Q: What does PET-OMAD-S (machine-learned potential) give for InGa<sub>4</sub>P<sub>3</sub>As<sub>2</sub> (R3m) (uniaxially strained by +3% along [0001])?
A: The strain-induced change in total energy is 7.590 meV/atom and the stress along the uniaxial loading direction (positive for tension) is 3.641 GPa.